First-principles data

Task: estimate the HISS result for a Si dangling bond (backed by three Si, a centre of the Pb family) near the interface of SiO2 on Si0.75Ge0.25(110) strained to Si (0.7 Å into the Si0.75Ge0.25 from interface 2, total charge -1, reaction: Si-H + H in a bond of the channel → bare Si + H2) (remark: one path at one site in one model; the bonds that change differ from those named; the same calculation in HSE06 missed its lab check).
Answer: reaction energy (final less initial state) -0.19 eV